Computed values

formula & space group & system & functional & remark & result & expt. \\
\hline
trigonal SnCdPbS$_{3}$ & P3m1 & - & r²SCAN+rVV10 & - & V/N 23.4 Å³/atom & - \\
monoclinic KCs$_{5}$H$_{4}$F$_{2}$ & C2/m & - & HSE & - & bulk elastic modulus 13 GPa & - \\
Pd5AuAl6 & P2/m & - & GGA-PBEsol & - & V/N 14.4 Å³/atom & - \\
Ti4VPd3 & P4/mmm & (110) surface, 10.2 Å film & r²SCAN & doubtful & average distance from each atom to its closest neighbor 2.675 Å; height difference between the highest and lowest nuclei in the film 8.712 Å; smallest interatomic separation 2.613 Å & - \\
tetragonal InScSr & P4/nmm & (100) face, 7.4 Å thick & GGA-PBEsol & - & density of electronic states g(E) within roughly 0.2 eV on either side of the Fermi level 1.115 states/eV per atom & - \\
monoclinic Pt$_{4}$ThLaSi$_{4}$ & C2/m & neutral O$_{i}$ center, periodic cell with 30 atoms & r²SCAN & - & greatest distance moved by any host atom 0.502 Å & - \\
tetragonal Ga$_{2}$CoIr & P4/mmm & (110) face, 4.2 Å thick & PET-OMat-S (machine-learned potential) & - & surface energy γ 1.37 J/m^2 & - \\
monoclinic Al$_{3}$Sc$_{2}$Ge$_{2}$ & C2/m & (100) face, 9.6 Å thick & r²SCAN+SOC & - & workfunction 3.98 eV & - \\
hexagonal SnPtPd & P$\bar{6}$2m & Ag$_{Pt}$ center, site fraction 1/9 & GGA-PBEsol & - & density of electronic states g(E) within roughly 0.4 eV on either side of the Fermi level 0.265 states/eV per atom & - \\
SnRuLa & - & (001)-oriented film, thickness: approx. 10 Å, indexing: ordered cell & r²SCAN & - & workfunction 2.78 eV & - \\
rhombohedral SnSc$_{2}$As & R$\bar{3}$m & neutral Sc$_{Sn}$ center, 28-atom supercell, referenced to the pure elements & HSE & doubtful: it includes the strain energy of another functional's geometry & energy of formation 2.12 eV & - \\
orthorhombic Cu$_{2}$Ti & Cmcm & (100) face, 15.7 Å thick & r²SCAN+D3(BJ)-ATM & - & density of electronic states g(E) within roughly 0.4 eV on either side of the Fermi level 0.816 states/eV per atom & - \\
rhombohedral Al$_{3}$GaAs$_{4}$ & R3m & neutral V$_{Al}$ center (site 3 of 6), periodic cell with 48 atoms & r²SCAN & - & calculated widest band gap in the vicinity of the Fermi level 1.102 eV; calculated HOMO-LUMO energy gap ΔE$_{HL}$ 0.000 eV & undoped Ga0.25Al0.75As (alloy, F-43m): band gap = 2.0 eV (300 K, indirect, Schottky barrier photoresponse) \\
orthorhombic Pt$_{5}$RuTi$_{2}$ & Pbam & neutral Pt$_{Ru}$ center, periodic cell with 32 atoms & r²SCAN & - & mean radial displacement of the defect's first coordination shell (positive outward) 0.029 Å; greatest distance moved by any host atom 0.063 Å & - \\
CsMgBr3 & P63/mmc & neutral Br interstitial, 30-atom cell & PBE0 & - & calculated widest band gap in the vicinity of the Fermi level 2.698 eV; calculated HOMO-LUMO energy gap ΔE$_{HL}$ 2.502 eV; total spin magnetic moment of the cell 1 μB; maximum local spin moment 0.344 μB & - \\
hexagonal Au$_{3}$Ir$_{2}$Hf$_{3}$ & P$\bar{6}$2m & Pd$_{Au}$ center, site fraction 1/9 & HSE & doubtful & density of electronic states g(E) within roughly 0.4 eV on either side of the Fermi level 0.356 states/eV per atom & - \\
zinc-blende AlSb & - & - & r²SCAN & - & mean clamped-ion dielectric constant 10.22; static refractive index n(0) averaged over directions 3.197; extraordinary minus ordinary refractive index 0.000 & electronic permittivity = 10.24 (cubic), refractive index = 3.4 (zincblende, 300 K) \\
ziesite (V$_{2}$Cu$_{2}$O$_{7}$) & - & - & HSE & not the ground state & ΔE$_{f}$ -1.83 eV/atom & - \\
fluorite-type PtSn2 & Fm-3m & Cu substituting for Pt, 25% Cu & GGA-PBEsol & doubtful & density of electronic states g(E) within roughly 0.4 eV on either side of the Fermi level 0.401 states/eV per atom & - \\
tetragonal Cs$_{5}$HF$_{4}$ & I4/m & (110) face, 13.4 Å thick & PBEsol+D3(BJ) & - & IP 2.93 eV & - \\
AlAu$_{6}$Pd$_{2}$ & - & (100)-oriented film, around 14 Å in thickness, indices relative to the ordered structure's axes, outermost Au exchanged for Cu & HSE & - & density of electronic states g(E) within roughly 0.2 eV on either side of the Fermi level 0.259 states/eV per atom & - \\
tetragonal InIr$_{2}$Zr & I4/mmm & (100) face, 4.3 Å thick & v2-sregTM & doubtful & density of electronic states g(E) within roughly 0.2 eV on either side of the Fermi level 0.682 states/eV per atom & - \\
rhombohedral LaCsTe$_{2}$ & R$\bar{3}$m & (11$\bar{2}$0) face, 4.7 Å thick & r²SCAN & - & EA 2.27 eV & - \\
rhombohedral Te$_{4}$O$_{9}$ & R$\bar{3}$ & W$_{Te}$ center (6-fold site), site fraction 1/8 & DD-r²SCANH & - & calculated widest band gap in the vicinity of the Fermi level 3.956 eV; calculated HOMO-LUMO energy gap ΔE$_{HL}$ 3.956 eV & - \\